C5H7N11O6 (P-1), at 0.5 GPa
functional: r2SCAN+D3(BJ)
lowest ω_opt(Γ) (< 0 if imaginary): 39.58 1/cm

GaAl6NAs6 (Cm)
functional: r2SCAN meta-GGA
⟨d⟩ from the As site to its 4 NNs: 2.439 angstrom

orthorhombic SnGe3Se3Te (Amm2, No. 38), ε_biax = -1% in the (100) plane
functional: DFT-LDA
strain energy per atom: 1.675 meV atom⁻¹
half-trace of the in-plane stress tensor (compression negative): -1.115 GPa

monoclinic C12H32N2Se9 (C2, No. 5)
functional: r2SCAN+D3(BJ)
ΔH_f: -0.1 eV per atom

orthorhombic Ni3Co2 (Cmmm, No. 65)
functional: r2SCAN meta-GGA
ΔH_f: 0.1 eV per atom

cubic Laves phase YCo2 (Fd-3m, No. 227), +1.6% (111) biaxial strain, out-of-plane dimension fixed
functional: DFT (PBEsol)
remark: doubtful
strain energy per atom: 5.725 meV atom⁻¹

tetragonal PtPd2Cu (P4/mmm, No. 123)
functional: DFT-LDA
calculated bandgap: 0.0 eV

tetragonal tungsten bronze K3Li2Nb5O15 (P4/mbm, No. 127)
functional: HISS
calculated bandgap: 3.8 eV
experimental value: K3Li2Nb5O15 (P4bm): band gap = 3.2 eV (298 K)

tetragonal Mo4CrMn3 (P4/mmm, No. 123), ε_biax = +1% in the (001) plane
functional: DFT (PBEsol)
net magnetization: 0.0 μB per atom

monoclinic IrNiCu2 (C2/m, No. 12), ε_biax = -2% in the (100) plane
functional: r2SCAN meta-GGA
remark: doubtful
strain energy per atom: 15.15 meV atom⁻¹

monoclinic Mg3P2 (C2/m, No. 12), ε_biax = -0.8% in the (001) plane
functional: DFT (PBEsol)
strain energy per atom: 1.023 meV atom⁻¹
half-trace of the in-plane stress tensor (compression negative): -1.040 GPa

triclinic CuAs2O6 (P-1, No. 2), constrained to the CuV2O6 lattice
functional: DFT (PBEsol)
net magnetization: 0.1 μB per atom

orthorhombic SnClF3 (Cmcm, No. 63), pressure: 3 GPa
functional: r2SCAN+D3(BJ)
electron effective mass m*: 0.52 m0

hexagonal HfMoSi (P-62m, No. 189)
functional: DFT (PBEsol)
electronic density of states near the Fermi level (within about 0.2 eV): 1.018 states/eV per atom

cubic Ca2WInO6 (Fm-3m, No. 225)
functional: PET-OMat-S (machine-learned potential)
lowest ω_opt(Γ) (< 0 if imaginary): -229.8 1/cm

monoclinic PtFe4Ni3 (C2, No. 5), [100] axis strained uniaxially by +4.5%
functional: HSE06 hybrid DFT
calculated bandgap: 0.0 eV

tetragonal Nb4Re (I4/m, No. 87)
functional: TM
electronic density of states near the Fermi level (within about 0.2 eV): 0.850 states/eV per atom

Mn4FePtNi4 (P4/m)
functional: HISS
remark: doubtful: it relaxed to a cell whose proportions differ from the given one's by over 8%
electronic density of states near the Fermi level (within about 0.2 eV): 0.247 states/eV per atom
degree of spin polarisation around E_F: 1.51 %
maximum local spin moment: 4.293 Bohr magnetons

tetragonal PtNi2Cu2Al5 (P4mm, No. 99)
functional: r2SCAN meta-GGA
ΔH_f: -0.6 eV per atom

tetragonal LaGa3 (I4/mmm, No. 139)
functional: r2SCAN meta-GGA
electronic density of states near the Fermi level (within about 0.4 eV): 0.538 states/eV per atom

orthorhombic InTaO4 (Cmcm, No. 63), -2.4% (001) biaxial strain, out-of-plane dimension fixed
functional: HSE06 hybrid DFT
electron effective mass m*: 0.55 m0

monoclinic Cu2CdGeS3Te (Cm, No. 8)
functional: evGW0@r2SCAN
calculated minimum vertical band gap: 0.827 eV

orthorhombic Se (Cmme, No. 67), pressure: 1.5 GPa
functional: HSE06+D3(BJ)
calculated bandgap: 0.7 eV
experimental value: Se (grey (trigonal), P3121) at ambient pressure: band gap = 1.8 eV

trigonal Au3Ag4Pd2In3 (P3m1, No. 156)
functional: r2SCAN+rVV10
calculated bandgap: 0.0 eV